Q: What does HSE06 on r²SCAN geometries give for an O atom (of a hydroxyl; neighbours Ga at 2.07 Å (which has 5 O), Zn at 2.15 Å (4 O), In at 2.46 Å (5 O); H at 0.970 Å; 0.97 Å from the defect) at interstitial H (charge -1; as a hydroxyl; nearest metals Ga at 2.4 Å, Zn at 2.6 Å, In at 2.8 Å, Zn at 3.3 Å and Zn at 3.4 Å) in low-density amorphous InGaZnO4 (4.75 g/cm³) (remark: such values missed their lab check; a learned potential made the glass; metals trap two of the electrons, and in HSE06 such forms are almost never as stable as charge +1; includes a lasting rearrangement of the glass)?
A: The ¹⁷O C_Q is -5.68 MHz and the quadrupole asymmetry parameter η is 0.60.